## ordered Mg₀.₂₅Hg₀.₇₅O (No. 139)
DFT (PBEsol) results
V/N: 13.4 Å3/atom

## ZnAt₂ (No. 137)
HSE06+D3 results
calculated lowest direct band-gap energy E_dir: 2.257 eV